Calculated properties

r2SCAN predicts that FeTa2S6 (iron tantalum sulfide) [#162] has a crystal density of 5.82 g/cm3, a signed distance to the hull of all other phases (positive above) of 70 meV per atom, a cohesion energy of 5.16 eV/atom and an electronic DOS g(E_F) of 0.08 per eV per atom.

r²SCAN+rVV10 predicts that the Sc-Pt-In compound ScPt2In [#225] has a crystal density of 13.18 g/cm3, a cohesion energy of 5.78 eV/atom and an electronic DOS g(E_F) of 0.424 per eV per atom.

r2SCAN gives MnCoCuGe2 [P3m1] a crystal density of 7.62 g/cm3, a signed distance to the hull of all other phases (positive above) of 63 meV per atom, a cohesion energy of 4.00 eV/atom and an electronic DOS g(E_F) of 0.33 per eV per atom.

r²SCAN+rVV10 gives Zn5Te4Se [#156] a crystal density of 5.64 g/cm3, a signed distance to the hull of all other phases (positive above) of 23 meV per atom and a cohesion energy of 2.68 eV/atom.

r2SCAN gives Ta2N (tantalum nitride) [#164] a crystal density of 15.60 g/cm3, a signed distance to the hull of all other phases (positive above) of 121 meV per atom, a cohesion energy of 7.77 eV/atom and an electronic DOS g(E_F) of 0.38 per eV per atom. Experiment gives Ta2N (P63/mmc) a cohesive energy of 7.98 eV per atom (atomization enthalpy at 298 K, thermochemical cycle). Experiment gives Ta2N (hexagonal, P63/mmc) a density of 15.86 g/cm³ (theoretical density).

r2SCAN predicts that the Mn-Al compound Mn5Al [#65] has a crystal density of 6.05 g/cm3, a signed distance to the hull of all other phases (positive above) of 24 meV per atom, a cohesion energy of 3.39 eV/atom and an electronic DOS g(E_F) of 0.63 per eV per atom.

r²SCAN+rVV10 gives Hg2BeTe3 (mercury beryllium telluride) [#36] a crystal density of 7.36 g/cm3, a signed distance to the hull of all other phases (positive above) of 13 meV per atom and a cohesion energy of 2.40 eV/atom.

r2SCAN gives NaSr2Ta3O9 (sodium strontium tantalum oxide) [#164] a crystal density of 7.63 g/cm3, a signed distance to the hull of all other phases (positive above) of 26 meV per atom, a cohesion energy of 6.68 eV/atom and an electronic DOS g(E_F) of 0.19 per eV per atom.

r2SCAN gives full-Heusler Co2FeSn a crystal density of 9.17 g/cm3, a signed distance to the hull of all other phases (positive above) of 59 meV per atom, a cohesion energy of 4.40 eV/atom and an electronic DOS g(E_F) of 0.14 per eV per atom.

r2SCAN gives Ca3Zn2Ge3 (calcium zinc germanide) [#63] a crystal density of 4.54 g/cm3, a signed distance to the hull of all other phases (positive above) of 49 meV per atom, a cohesion energy of 3.22 eV/atom and an electronic DOS g(E_F) of 0.08 per eV per atom.

r2SCAN gives Ba3NiRuOsO9 [#164] a crystal density of 7.44 g/cm3 and a cohesion energy of 5.46 eV/atom.

r2SCAN predicts that Sc2WC2 (scandium tungsten carbide) [#15] has a crystal density of 7.07 g/cm3, a signed distance to the hull of all other phases (positive above) of -38 meV per atom, a cohesion energy of 6.82 eV/atom and an electronic DOS g(E_F) of 0.39 per eV per atom.

r2SCAN gives Li4RuH5 (lithium ruthenium hydride) [#87] a crystal density of 2.81 g/cm3, a signed distance to the hull of all other phases (positive above) of 19 meV per atom, a cohesion energy of 2.87 eV/atom and an electronic DOS g(E_F) of 0.10 per eV per atom.

r2SCAN predicts that BiZrO4 [P-1] has a crystal density of 7.60 g/cm3, a signed distance to the hull of all other phases (positive above) of 44 meV per atom and a cohesion energy of 5.60 eV/atom.

r²SCAN+U gives BaCuV2O7 [Pnma] a crystal density of 4.43 g/cm3 and a signed distance to the hull of all other phases (positive above) of -3 meV per atom.

r2SCAN predicts that Sc2NiSi [P21/m] has a crystal density of 4.19 g/cm3, a signed distance to the hull of all other phases (positive above) of 33 meV per atom, a cohesion energy of 5.05 eV/atom and an electronic DOS g(E_F) of 0.19 per eV per atom.

r2SCAN predicts that CaRu3O12 [Cc] has a crystal density of 2.97 g/cm3, a signed distance to the hull of all other phases (positive above) of 132 meV per atom, a cohesion energy of 4.47 eV/atom and an electronic DOS g(E_F) of 0.52 per eV per atom.

r²SCAN+rVV10 predicts that Cu2MgSnTe4 (copper magnesium tin telluride) [#82] has a crystal density of 5.48 g/cm3 and a cohesion energy of 3.28 eV/atom.

revTPSS predicts that LaMn2P2 (lanthanum manganese phosphide) [#139] has a crystal density of 6.35 g/cm3 and an electronic DOS g(E_F) of 0.43 per eV per atom.

r2SCAN predicts that TiS2 (titanium sulfide) [#164] (treated as non-magnetic) has a crystal density of 3.07 g/cm3 and a cohesion energy of 5.01 eV/atom. Experiment gives TiS2 (P-3m1) a density of 3.28 g/cm³ and a cohesive energy of 4.94 eV per atom (heats of formation).

r2SCAN gives Sr3SbBO3 [#194] a crystal density of 4.35 g/cm3, a signed distance to the hull of all other phases (positive above) of -56 meV per atom and a cohesion energy of 5.42 eV/atom.

r2SCAN gives cubic AlSb a crystal density of 4.19 g/cm3, a signed distance to the hull of all other phases (positive above) of -270 meV per atom and a cohesion energy of 3.34 eV/atom. In the lab, AlSb (F-43m) shows a density of 4.26 g/cm³ (300 K) and a cohesive energy of 160 kcal/mol (ZnS type, atomization enthalpy at 298 K, thermochemical cycle).

r2SCAN predicts that Ta4BeB3 (tantalum beryllium boride) [#38] has a crystal density of 13.71 g/cm3, a signed distance to the hull of all other phases (positive above) of -20 meV per atom, a cohesion energy of 7.56 eV/atom and an electronic DOS g(E_F) of 0.20 per eV per atom.

PBEsol predicts that VCr2C2 (vanadium chromium carbide) [#63] has a crystal density of 6.64 g/cm3, a signed distance to the hull of all other phases (positive above) of 87 meV per atom and an electronic DOS g(E_F) of 0.70 per eV per atom.